First-principles data

Q: What does RPBE give for Ni-doped Σ11 (113)[1-10] symmetric tilt grain boundary in bcc Mo (one segregated atom for every 0.99 nm² of boundary) (remark: the same calculation in r2SCAN missed its lab check)?
A: The min E$_{seg}$ vs. substitutional solute in bulk Mo (E$_{seg}$ < 0: segregation favored) is -1.29 eV.